DFT results

| formula | symmetry | method | remark | result |
|---|---|---|---|---|
| GaCd₂AgO₄ | Pmn2₁, #31 | r2SCAN | - | volume 14.9 Å³/atom |
| Ga₂InMn₂ | Cmmm, #65 | LDA | not the ground state | density of states within about 0.2 eV of the Fermi level 0.657 states/eV per atom; spin polarisation near the Fermi level -32.14 %; largest spin moment on one atom 3.212 μB |